Simulation summary

crystal & space group & case & theory & remark & result & observed \\
\hline
triclinic Ge1 In1 O7 Sc1 Si1 & P1, triclinic & - & LDA & doubtful: it includes the strain energy of another functional's geometry & ΔH$_f$ -2.73 eV atom⁻¹ & - \\
Ca2ScNbO6 & P4/mmm & - & SevenNet-0+D3(BJ) (machine-learned potential) & - & ΔH$_f$ -3.05 eV atom⁻¹ & - \\
B2 CoFe & - & - & revTPSS & - & N(E) within ~0.2 eV of E$_F$ 0.624 states/eV per atom; spin polarization around the Fermi energy -53.45 %; largest atomic spin magnetic moment 2.768 μ_B & ordered moment 3 μB (B2, for Fe, ordered alloy, approximate value, polarised neutron diffraction) \\
trigonal Ge5 Si1 & P3m1, trigonal & at 1.5 GPa & GFN1-xTB (tight binding) & without LO-TO splitting & highest-frequency Γ mode without LO–TO splitting 331 cm^-1 & - \\
orthorhombic Si1 Ti1 & Cmmm, orthorhombic & +1.5% equibiaxial strain in (001) & PBE & doubtful & energy difference ΔE with respect to the unstrained lattice 3.441 meV atom⁻¹ & - \\
Cd2HgS3 & I-4m2 & - & PET-OMat-S+D3(BJ) (machine-learned potential) & - & average volume per atom 25.4 A^3/atom & - \\
K2NiO2 & I4/mmm & -1.2% biaxial strain in the (001) plane & PBEsol & - & perpendicular strain ε$_⊥$ along the (001) normal 0.594 % & - \\
monoclinic Ge2 Hf1 Si2 Ti3 & Pm, monoclinic & - & PBEsol & - & N(E) within ~0.2 eV of E$_F$ 0.275 states/eV per atom & - \\
GaSc3N4 & Pmm2 & - & LDA & - & calculated smallest direct gap 1.233 eV & - \\
monoclinic O8 Ti1 V3 & P2/m, monoclinic & -1.5% equibiaxial strain in (001) & PBEsol & - & magnetic moment 0.25 μB per atom & - \\
orthorhombic Al1 In1 Mg1 O4 & Imma, orthorhombic & -0.75% equibiaxial strain in (001) & r2SCAN & - & length of lattice vector a 5.877 Å; unit cell dimension b 6.081 Å; lattice constant c 8.658 Å; density 4.940 g cm⁻³; mean NN distance 1.971 Å; minimum first-shell distance around Al 1.917 Å & - \\
orthorhombic Co5 Fe6 Ni1 & Cmmm, orthorhombic & -1% equibiaxial strain in (100) & PET-OMat-S (machine-learned potential) & - & average volume per atom 11.4 A^3/atom & - \\
tetragonal Ge1 Hf1 O4 & P-4m2, tetragonal & fixed HfTiO$_4$ cell & HSE06 & - & calculated smallest direct gap 2.171 eV & - \\
monoclinic Mg1 O2 Zn1 & Pm, monoclinic & -2.25% equibiaxial strain in (001) & LDA & - & m$_e$* 0.27 m0 & - \\
monoclinic O5 Ta2 & C2/m, monoclinic & - & SevenNet-0 (machine-learned potential) & doubtful: it relaxed to a cell whose proportions differ from the given one's by over 8% & ΔH$_f$ -2.78 eV atom⁻¹ & O5 Ta2 (phase not stated): formation enthalpy -2090 kJ/mol (298 K) \\
monoclinic Nb1 Ru2 Si2 Zr1 & Pm, monoclinic & uniaxially strained by -1% along [100] & PET-MAD-S 1.6 (machine-learned potential) & - & average volume per atom 15.2 A^3/atom & - \\